Crystal	Space group	System	Functional	Remark	Energy of substitution [eV]
PtPd4Bi	No. 12	Pb incorporated on the Bi sublattice, 1 of 6 replaced	optB88-vdW	doubtful: it includes the strain energy of another functional's geometry	-0.18
ordered SnS1.5Te0.5	-	N incorporated on the S sublattice (site 2 of 3) in a sheet, 1 of 18 replaced	GGA-PBEsol	-	1.99
MgCu2SiSe4	No. 31	B incorporated on the Si sublattice, 1 of 4 replaced	rMS-RPBEl	doubtful: it includes the strain energy of another functional's geometry	1.14
Rb5Co2O4	No. 2	Ir incorporated on the Co sublattice (3-fold site), 1 of 8 replaced	GAM	doubtful: it includes the strain energy of another functional's geometry	1.28
Cu2Sb2S5	-	Sn incorporated on the Sb sublattice in a sheet, 1 of 8 replaced	r²SCAN	doubtful: the cells may differ in a second way, such as a distortion that only some of them made, so their differences needn't come from the stated change	-0.62
hexagonal perovskite Ba5Nb4O15	-	Ga incorporated on the Nb sublattice (3-fold site), 1 of 4 replaced	r2SCAN+rVV10	doubtful: it includes the strain energy of another functional's geometry	7.37
Sn2Ge5	P-1	Si substituting for Ge (site 2 of 5), 1 in 20	OFR2	doubtful: it includes the strain energy of another functional's geometry	0.10
Y2ScGa2	No. 127	Lu incorporated on the Y sublattice, 1 of 12 replaced	GGA-PBEsol	-	0.15
Cs5Hg19	No. 87	In incorporated on the Hg sublattice (4-fold site), 1 of 19 replaced	HSE	doubtful: it includes the strain energy of another functional's geometry	0.45
ZrNbGa	No. 139	Cd incorporated on the Ga sublattice, 1 of 10 replaced	MACE-MPA-0 (machine-learned potential)	-	1.89
CuNb2Se6	-	Sb incorporated on the Se sublattice (site 2 of 3) in a sheet, 1 of 18 replaced	r2SCAN+rVV10	doubtful: it includes the strain energy of another functional's geometry	1.53
MgBiO3	No. 146	Sc incorporated on the Mg sublattice (site 2 of 2), 1 of 8 replaced	r²SCAN	-	-2.53
Sr2LuBiO6	No. 148	Sn incorporated on the Bi sublattice, 1 of 4 replaced	r²SCAN	-	-0.93
ZrPt3Se5Te3	No. 156	Br incorporated on the Se sublattice (site 5 of 5), 1 of 15 replaced	HSE	doubtful: it includes the strain energy of another functional's geometry	0.13
N5S5Cl	C2/c	As substituting for N (site 1 of 3), 1 in 20	r2SCAN+D3(BJ)	doubtful	-0.02
Ga4Al3N7	Cm	In substituting for Ga (site 4 of 4), 1 in 8	GAM	doubtful: it includes the strain energy of another functional's geometry	1.66
NaH3Co2Mo2O10	C2/m	Ga substituting for Co, 1 in 4	r2SCAN+rVV10	-	-0.98
Ru6ZnSi5	No. 12	Pb incorporated on the Si sublattice (site 1 of 3), 1 of 10 replaced	PET-OMAD-S (machine-learned potential)	-	3.78
UIrGa5	No. 123	Si incorporated on the Ga sublattice (12-fold site), 1 of 20 replaced	GGA-PBEsol	-	-0.10
BaAg2Bi2	No. 2	Zn incorporated on the Ag sublattice (6-fold site), 1 of 12 replaced	MACE-MPA-0 (machine-learned potential)	-	0.04
Cd2Hg3Se3Te2	Cm	P substituting for Se (site 3 of 3), 1 in 9	HSE	-	1.62
Pd5Sn2	No. 15	Bi incorporated on the Sn sublattice, 1 of 8 replaced	MACE-MPA-0 (machine-learned potential)	-	0.79
kesterite-type MgCu2SnSe4	-	Ga incorporated on the Sn sublattice, 1 of 4 replaced	HSE	-	0.04
GaAl2N2P	No. 1	Sc incorporated on the Al sublattice (site 3 of 4), 1 of 8 replaced	PET-MAD-S 1.6 (machine-learned potential)	-	-1.43
Ru2Al3	No. 139	Mn incorporated on the Al sublattice (next to 6 Al and 8 Ru), 1 of 15 replaced	GGA-PBEsol	-	1.27
Sr2Ag4GaSn3	No. 21	Sb incorporated on the Sn sublattice (4-fold site), 1 of 9 replaced	r2SCAN-L	doubtful: it includes the strain energy of another functional's geometry	-0.27
hcp Co	-	Be substitutional, 1 of 36 replaced	r2SCAN+rVV10	doubtful: it includes the strain energy of another functional's geometry	0.07
Hf3FePt12	P4/mmm	Ta substituting for Hf (site 1 of 2), 1 in 6	GGA-PBEsol	-	1.66
MnRh2Al	Fm-3m	Ni substituting for Mn, 1 in 8	r²SCAN	-	0.86
Mg2RhSn	No. 194	Pd incorporated on the Rh sublattice, 1 of 8 replaced	MACE-MPA-0 (machine-learned potential)	-	0.01
Pt3Cu8	C2/m	Al substituting for Pt (next to 11 Cu and 1 Pt), 1 in 9	r²SCAN	-	-0.57
Mg4La2IrRh	No. 38	Ca incorporated on the Mg sublattice (next to 2 Ir, 5 La, 4 Mg and 1 Rh), 1 of 12 replaced	optB88-vdW	doubtful: it includes the strain energy of another functional's geometry	0.36